DFT results

Q: What does r²SCAN+U give for WRaF6 (space group C2/m)?
A: The electron density of states mass is 19 m_e, the effective density of conduction states at 300 K is 2.1e+21 per cm³, the distance to the next conduction band of its spin is 2.03 eV, the distance to the conduction bottom of the other spin is 1.00 eV, the hole mass is 31 m_e and the hole density of states mass is 23 m_e.

Q: What does DFT (r2SCAN) give for ZnSb2O6 (space group P42/mnm)?
A: The electron density of states mass is 0.25 m_e, the effective density of conduction states at 300 K is 3.2e+18 per cm³, the distance to the next conduction band is 2.35 eV, the hole mass is 1.6 m_e, the hole density of states mass is 7.3 m_e and the effective density of valence states at 300 K is 4.9e+20 per cm³.

Task: estimate the r²SCAN+rVV10 result for C6H8N10O10 (space group P-1).
Answer: electron density of states mass 5.8 m_e, effective density of conduction states at 300 K 3.5e+20 per cm³, distance to the next conduction band 0.10 eV, hole mass 3.3 m_e, hole density of states mass 8.9 m_e and effective density of valence states at 300 K 6.6e+20 per cm³

Q: What does DFT (r2SCAN) give for Ti2Lu2O7 (space group P2_1)?
A: The electron density of states mass is 4.9 m_e, the effective density of conduction states at 300 K is 2.7e+20 per cm³, the distance to the next conduction band is 0.03 eV, the hole mass is 4.5 m_e, the hole density of states mass is 4.3 m_e and the effective density of valence states at 300 K is 2.2e+20 per cm³.

Task: estimate the r²SCAN+rVV10 result for Hg2SeO2F2 (space group P2/c).
Answer: electron density of states mass 4.3 m_e, effective density of conduction states at 300 K 2.2e+20 per cm³, distance to the next conduction band 0.00 eV, hole mass 1.9 m_e, hole density of states mass 2.4 m_e and effective density of valence states at 300 K 9.4e+19 per cm³

Task: estimate the r²SCAN+U+rVV10 result for MnTl5Br8 (space group C2).
Answer: electron density of states mass 5.5 m_e, effective density of conduction states at 300 K 3.2e+20 per cm³, distance to the next conduction band of its spin 0.00 eV, hole mass 3.1 m_e, hole density of states mass 5.1 m_e and effective density of valence states at 300 K 2.9e+20 per cm³

Q: What does r²SCAN+rVV10 give for C19H38O7 (space group P1)?
A: The electron density of states mass is 2.1 m_e, the effective density of conduction states at 300 K is 7.7e+19 per cm³, the distance to the next conduction band is 0.76 eV, the hole mass is 8.8 m_e, the hole density of states mass is 6.6 m_e and the effective density of valence states at 300 K is 4.2e+20 per cm³.

Task: estimate the r²SCAN+rVV10 result for Rb2Sn2SbP (space group P3m1).
Answer: electron density of states mass 0.32 m_e, effective density of conduction states at 300 K 4.5e+18 per cm³, distance to the next conduction band 1.30 eV, hole mass 0.49 m_e, hole density of states mass 1.8 m_e and effective density of valence states at 300 K 6e+19 per cm³

Task: estimate the r²SCAN+U result for Fe2TiO5 (space group Cmc21).
Answer: electron density of states mass 18 m_e, effective density of conduction states at 300 K 1.9e+21 per cm³, distance to the next conduction band of its spin 0.00 eV, hole mass 3.2 m_e, hole density of states mass 4.3 m_e and effective density of valence states at 300 K 2.2e+20 per cm³

Q: What does DFT (r2SCAN) give for Li3Bi2ScS6 (space group C2/m)?
A: The electron density of states mass is 0.77 m_e, the effective density of conduction states at 300 K is 1.7e+19 per cm³, the distance to the next conduction band is 0.50 eV, the hole mass is 0.41 m_e, the hole density of states mass is 0.56 m_e and the effective density of valence states at 300 K is 1.1e+19 per cm³.

Q: What does DFT (r2SCAN) give for Bi3SbO7 (space group C2221)?
A: The electron density of states mass is 0.61 m_e, the effective density of conduction states at 300 K is 1.2e+19 per cm³, the distance to the next conduction band is 0.27 eV, the hole mass is 2.2 m_e, the hole density of states mass is 3.9 m_e and the effective density of valence states at 300 K is 1.9e+20 per cm³.

Task: estimate the r²SCAN+U result for InMgCeBr6 (space group P-31c).
Answer: electron density of states mass 30 m_e, effective density of conduction states at 300 K 4.2e+21 per cm³, distance to the next conduction band of its spin 0.00 eV, distance to the conduction bottom of the other spin 0.85 eV, hole density of states mass 13 m_e and effective density of valence states at 300 K 1.2e+21 per cm³